First-principles data

| crystal | symmetry | case | theory | result | measured |
|---|---|---|---|---|---|
| β-Si3N4 | P63/m | - | HSE | calculated VBM–CBM gap 5.79 eV | Si3N4 (amorphous): band gap 5.0 eV (stoichiometric) |
| Sc3BO6 | Pnma | - | r²SCAN | mean atomic volume 10.8 Å^3/atom | - |
| Ta2Mo3 | I4/mmm | - | r²SCAN | bulk modulus 246 GPa | - |
| Lu2Mn3Si5 | P4/mnc | - | r²SCAN | formation energy from the elements -0.56 eV per atom | - |
| MgZrO3 | R-3 | - | derived from HSE06, and from the study of self-trapping (r²SCAN, with the carrier's self-interaction removed), with any spin-orbit correction | calculated Eg (incl. any SOC shift) − small electron polaron level depth 4.24 eV | - |
| Cd3Bi4Sb2(001) slab | P-1 | - | r²SCAN+rVV10 | surface energy per unit area 0.44 J/m2 | - |
| dolomite (CaMg(CO3)2) | - | - | r²SCAN | elongation ratio of the Wulff shape 1; equilibrium morphology flatness 1.33; dominant facet family's share of the equilibrium crystal shape (ECS) area 79 %; average surface energy γ_avg of the Wulff particle 0.60 J/m2; E_f of a 5 nm nanoparticle -2.273 eV per atom; sphericity of the equilibrium crystal shape 0.862 | - |
| La2ZrO5 | Pnma | - | r²SCAN+rVV10 | magnetization M 0.00 μ_B/atom | - |
| ThCr2Si2C(100) slab | P4/mmm | - | r²SCAN+rVV10 | surface energy per unit area 2.10 J/m2 | - |
| ScHf2N3 | P63mc | - | r²SCAN | mean atomic volume 11.5 Å^3/atom | - |
| HgZn4TeSe4 | Imm2 | (100) surface | r²SCAN | surface energy per unit area 0.30 J/m2 | - |
| TaGa2(010) slab | Cmcm | - | r²SCAN | surface energy per unit area 1.62 J/m2 | - |
| MgTaRh2 | P4/mmm | - | r²SCAN | density 10.92 g/cm^3; formation energy ΔEcp relative to the most competing phases 32 meV/atom; atomization energy per atom 5.73 eV per atom; electronic DOS g(EF) 0.70 per eV per atom | - |
| Zr3Te2S4 | P-3m1 | - | r²SCAN+rVV10 | bulk modulus 33 GPa | - |
| Sr7Cu16FeO24 | Cm | - | r²SCAN+U | wavenumber of the lowest optical phonon at the Γ point 64 cm-1 | - |
| Li2CuO2 | Immm | - | r²SCAN | shear modulus G 50 GPa; tensile modulus 129 GPa | - |
| Ag2BeGeSe4 | I-4 | - | HSE | calculated VBM–CBM gap 1.73 eV | - |
| YZnAsO | P4/nmm | - | r²SCAN | electronic contribution to the dielectric constant from r2SCAN 8.85 | - |
| MgNbN2 | P63/mmc | - | r²SCAN | bulk modulus 229 GPa | - |
| Ba2Zr7O16 | R-3 | - | HSE | calculated minimum direct band gap 5.67 eV; bandgap calculated with spin–orbit coupling (SOC) 5.43 eV | - |
| HfMnNi6 | Fm-3m | - | r²SCAN | magnetization M 0.69 μ_B/atom | - |
| half-Heusler TiPdSn | - | - | HSE | calculated VBM–CBM gap 0.73 eV | - |
| Sr2V3O9 | Cc | - | r²SCAN+U | shear modulus G 40 GPa; tensile modulus 104 GPa | - |
| ordered Hg0.75Zn0.25Te | I-42m | - | HSEsol | magnetization M 0.00 μ_B/atom | - |